Simulation summary

formula & space group & case & theory & remark & result \\
\hline
4H-carborundum & - & S-for-C substitution (site 1 of 2), site fraction 1/16 & PET-MAD-S 1.6 (machine-learned potential) & - & substitution energy 2.14 eV \\
HfTiNbSn & - & (110) film, about 12 Å thick, with In for the outermost Sn & r2SCAN meta-GGA & - & density of states within about 0.2 eV of the Fermi energy 0.983 states/eV per atom \\
orthorhombic WMoS$_3$Se & #31 & 2D form, 1-layer-thick film & r2SCAN+D3(BJ) & doubtful & directionally averaged hole effective mass (harmonic mean) 0.489 m_0 \\
tetragonal Cs$_2$SnCl$_2$I$_2$(100) surface & #139 & 5.5 Å thick & DFT (PBEsol) & - & EA 2.46 eV \\